First-principles data

W2Se3S(0001) (P63/mmc, #194) by r2SCAN+rVV10 => surface formation energy 0.19 J/m²
Pm3Pd20As6 (Fm-3m) by a learned potential, quasi-harmonic to first order, on a structure that the potential relaxed and DFT didn't => MLIP-predicted CLTE at room temperature, averaged over the three axes 12.9 ×10⁻⁶ K⁻¹, average linear CTE (300–1000 K, MLIP) 13.2 ×10⁻⁶ K⁻¹, Grüneisen parameter γ at room temperature (MLIP) 2.49, constant-volume temperature derivative of pressure at room temperature from a machine-learned force field 5.99 MPa/K, MLIP-predicted coefficient of thermal expansion αa at room temperature 12.9 ×10⁻⁶ K⁻¹, αb (300 K, MLIP) 12.9 ×10⁻⁶ K⁻¹
Cs2CrH5 (P4/mmm) by r2SCAN => bulk modulus B 19 GPa
LuCuZn2Te3Se (R3m, #160), carriers: electrons by HSE06 => minimum vertical separation between the two lowest conduction bands near the CBM (HSE06, up to 5 eV) 1.35 eV, limited electron density-of-states effective mass (HSE06) 1.51 mₑ
Tc4Os2CN (P-6m2, #187) by r2SCAN => D_calc 13.93 g/cm³, cohesive energy 6.83 eV atom⁻¹, DOS at EF 0.513 per eV per atom
Sc4O2S3 (P63/mmc, #194) by r2SCAN+rVV10 => V/N 15.4 Å^3/atom
AgGe2P3(311) (Cmc21, #36) by r2SCAN+rVV10 (remark: may be polar) => surface formation energy 0.72 J/m²
bismuth antimonide (Imm2, #44) by r2SCAN+rVV10 => V/N 33.0 Å^3/atom
tetrafluoromethane (I-43m, #217) by BSE on r2SCAN => carbon K-edge XANES linear dichroic signal 0.00 Mb, Bethe-Salpeter exciton binding energy Eb of the first C 1s absorption peak 6.1 eV
Sr2CuNiO4 (Amm2, #38) by r2SCAN+U => elastic shear modulus 43 GPa, modulus of elasticity in tension 112 GPa
SnGeS2(30-1) (P21/m, #11) by r2SCAN+rVV10 => surface formation energy 0.34 J/m²
CaZn2 (P63/mmc, #194) by r2SCAN => r2SCAN superconducting coherence length in the clean limit 1644 nm, defect-free London length λL with the r2SCAN functional 50 nm, λep⟨(ħω)²⟩ with the r²SCAN functional 94 meV², logarithmic moment ω_log of the Eliashberg spectral function at the r2SCAN level 13.2 meV